With r2SCAN meta-GGA, we obtain for Co3Ni (R-3m) a ⟨V_Bader⟩(Co) of 10.7 Å³ and a ⟨V_Bader⟩(Ni) of 10.8 Å³.

With r2SCAN+U, we obtain for Sc2V2O7 (Fd-3m) a ⟨V_Bader⟩(Sc) of 8.6 Å³, a ⟨V_Bader⟩(V) of 6.8 Å³ and a ⟨V_Bader⟩(O) of 11.9 Å³.

Calculations on Ti2VTe4 (Cm) with r2SCAN meta-GGA yield a ⟨V_Bader⟩(Ti) of 11.9 Å³, a ⟨V_Bader⟩(V) of 12.7 Å³ and a ⟨V_Bader⟩(Te) of 35.0 Å³.

Calculations on Sr2Co3RuGe4 (P-4m2) with r2SCAN meta-GGA yield a ⟨V_Bader⟩(Sr) of 17.9 Å³, a ⟨V_Bader⟩(Co) of 14.7 Å³, a ⟨V_Bader⟩(Ru) of 19.6 Å³ and a ⟨V_Bader⟩(Ge) of 20.6 Å³.

Calculations on Sr2YCu3O7 (Pmmm) with r2SCAN meta-GGA yield a ⟨V_Bader⟩(Sr) of 16.4 Å³, a ⟨V_Bader⟩(Y) of 11.7 Å³, a ⟨V_Bader⟩(Cu) of 10.1 Å³ and a ⟨V_Bader⟩(O) of 12.4 Å³.

With r2SCAN meta-GGA, we obtain for Pd5Sn2 (Cccm) a ⟨V_Bader⟩(Pd) of 16.9 Å³ and a ⟨V_Bader⟩(Sn) of 16.5 Å³.

Calculations on Ti3Ge (Cmcm) with r2SCAN meta-GGA yield a ⟨V_Bader⟩(Ti) of 13.5 Å³ and a ⟨V_Bader⟩(Ge) of 23.7 Å³.

With r2SCAN meta-GGA, we obtain for Ba2AgIrO6 (Fm-3m) a ⟨V_Bader⟩(Ag) of 13.6 Å³, a ⟨V_Bader⟩(Ba) of 22.5 Å³, a ⟨V_Bader⟩(Ir) of 10.3 Å³ and a ⟨V_Bader⟩(O) of 12.5 Å³.